DFT results

single adatom of Co on the Mo(110) substrate capped with one pseudomorphic Ta layer by transition-state theory on r2SCAN+rVV10 (remark: not checked against measurements; functionals disagree on its spin; the added element's arrangement is assumed) => single-path hopping rate in the most favorable direction at 25 °C 240000 s⁻¹, single-path hopping rate in the most favorable direction at 100 °C 6e+06 s⁻¹, single-path hopping rate in the most favorable direction at 250 °C 2.4e+08 s⁻¹, single-path hopping rate in the most favorable direction at 400 °C 1.8e+09 s⁻¹
lone iridium adatom on Ir(100) by transition-state theory on RPBE with r2SCAN+rVV10's prefactor (remark: the same calculation in r2SCAN+rVV10 missed its lab check on barriers) => single-path hopping rate in the most favorable direction at 25 °C 1.7e-06 s⁻¹, single-path hopping rate in the most favorable direction at 100 °C 0.0075 s⁻¹, single-path hopping rate in the most favorable direction at 250 °C 100 s⁻¹, single-path hopping rate in the most favorable direction at 400 °C 20000 s⁻¹
isolated Co adatom on Co(0001) with in-surface Ge at a concentration of 1/4 ML by transition-state theory on RPBE (remark: not checked against measurements; the added element's arrangement is assumed) => single-path hopping rate in the most favorable direction at 25 °C 450000 s⁻¹, single-path hopping rate in the most favorable direction at 100 °C 1e+07 s⁻¹, single-path hopping rate in the most favorable direction at 250 °C 3.4e+08 s⁻¹, single-path hopping rate in the most favorable direction at 400 °C 2.4e+09 s⁻¹
single copper atom supported on bare m-HfO2(-111) by transition-state theory on r2SCAN+rVV10 (remark: this method missed its lab check on barriers; the search for paths was incomplete; a lower route may have been missed) => single-path hopping rate in the most favorable direction at 25 °C 0.88 s⁻¹, single-path hopping rate in the most favorable direction at 100 °C 330 s⁻¹, single-path hopping rate in the most favorable direction at 250 °C 300000 s⁻¹, single-path hopping rate in the most favorable direction at 400 °C 1.3e+07 s⁻¹
Hf monomer on Ta(110) by transition-state theory on RPBE with r2SCAN+rVV10's prefactor (remark: the same calculation in r2SCAN+rVV10 missed its lab check on barriers) => single-path hopping rate in the most favorable direction at 25 °C 990000 s⁻¹, single-path hopping rate in the most favorable direction at 100 °C 1.8e+07 s⁻¹, single-path hopping rate in the most favorable direction at 250 °C 4.7e+08 s⁻¹, single-path hopping rate in the most favorable direction at 400 °C 2.9e+09 s⁻¹
Ce monomer on Ag(111) by transition-state theory on RPBE with r2SCAN+rVV10's prefactor (remark: the same calculation in r2SCAN+rVV10 missed its lab check on barriers; only a scale, as the barrier is under 3 kT) => single-path hopping rate in the most favorable direction at 25 °C 6e+11 s⁻¹, single-path hopping rate in the most favorable direction at 100 °C 6.5e+11 s⁻¹, single-path hopping rate in the most favorable direction at 250 °C 7.1e+11 s⁻¹, single-path hopping rate in the most favorable direction at 400 °C 7.5e+11 s⁻¹
a single Rh adatom on Ti(0001) by transition-state theory on RPBE with PBEsol's prefactor (remark: the same calculation in r2SCAN+rVV10 missed its lab check on barriers) => single-path hopping rate in the most favorable direction at 25 °C 8.7e+07 s⁻¹, single-path hopping rate in the most favorable direction at 100 °C 6.9e+08 s⁻¹, single-path hopping rate in the most favorable direction at 250 °C 7.2e+09 s⁻¹, single-path hopping rate in the most favorable direction at 400 °C 2.7e+10 s⁻¹
a single Ir adatom on bare WC(0001), ending in W by transition-state theory on rev-vdW-DF2 with r2SCAN+rVV10's prefactor (remark: the same calculation in r2SCAN+rVV10 missed its lab check on barriers) => single-path hopping rate in the most favorable direction at 25 °C 0.040 s⁻¹, single-path hopping rate in the most favorable direction at 100 °C 24 s⁻¹, single-path hopping rate in the most favorable direction at 250 °C 35000 s⁻¹, single-path hopping rate in the most favorable direction at 400 °C 2e+06 s⁻¹
isolated W adatom on W(110) with in-surface Pd at a concentration of 1/4 ML by transition-state theory on r2SCAN+rVV10 (remark: not checked against measurements; the added element's arrangement is assumed) => single-path hopping rate in the most favorable direction at 25 °C 8.3e-13 s⁻¹, single-path hopping rate in the most favorable direction at 100 °C 6.5e-08 s⁻¹, single-path hopping rate in the most favorable direction at 250 °C 0.025 s⁻¹, single-path hopping rate in the most favorable direction at 400 °C 31 s⁻¹
Ni adatom on single-layer 1T-HfS2 by transition-state theory on r2SCAN+rVV10 (remark: this method missed its lab check on barriers) => single-path hopping rate in the most favorable direction at 25 °C 4.1e-05 s⁻¹, single-path hopping rate in the most favorable direction at 100 °C 0.11 s⁻¹, single-path hopping rate in the most favorable direction at 250 °C 850 s⁻¹, single-path hopping rate in the most favorable direction at 400 °C 120000 s⁻¹
single adatom of Co on the Ru(0001) substrate capped with one pseudomorphic Ir layer by transition-state theory on r2SCAN+rVV10 (remark: not checked against measurements; the added element's arrangement is assumed) => single-path hopping rate in the most favorable direction at 25 °C 2e+09 s⁻¹, single-path hopping rate in the most favorable direction at 100 °C 8.3e+09 s⁻¹, single-path hopping rate in the most favorable direction at 250 °C 4.1e+10 s⁻¹, single-path hopping rate in the most favorable direction at 400 °C 1e+11 s⁻¹
isolated Co adatom on Cu(111) under 1.5% biaxial compressive strain by transition-state theory on PBEsol with r2SCAN+rVV10's prefactor (remark: not checked against measurements; only a scale, as the barrier is under 3 kT) => single-path hopping rate in the most favorable direction at 25 °C 4.6e+11 s⁻¹, single-path hopping rate in the most favorable direction at 100 °C 6.2e+11 s⁻¹, single-path hopping rate in the most favorable direction at 250 °C 8.7e+11 s⁻¹, single-path hopping rate in the most favorable direction at 400 °C 1e+12 s⁻¹